{"formula": "hydroxylated monoclinic HfO2(001), with 7.6 bridging OH per nm²", "case": "surface Hf atom (bonded to 6 O, and to O of the adsorbate; 1.0 Å below the adsorbate-free surface's top heavy atom) beside the adsorbed product of the step O-Hf(NMe2)3* + H2O → O-Hf(NMe2)2(OH)* + HNMe2 (earlier: Hf(NMe2)4 binds at O-H and loses NMe2 as HNMe2), coverage 0.95 per nm²", "xc": "HSE06 ΔSCF on r2SCAN+rVV10 geometries", "remark": "its lab check passed, but had no case like this; its calibration, in a metal, may not carry over; the product may have lower forms; less sure for a transition metal in a compound", "binding energy E_b of the hafnium 4f7/2 level with respect to the vacuum level of the surface without adsorbates (calibrated to one measured line) [eV]": 21.32}